Simulation summary

- ScIn3Al8Sb12 (P1), (101) surface: r²SCAN surface energy 0.6 J/m²
- orthorhombic AgAlTeSe (I2<sub>1</sub>2<sub>1</sub>2<sub>1</sub>): r²SCAN electronic permittivity by r2SCAN 6.89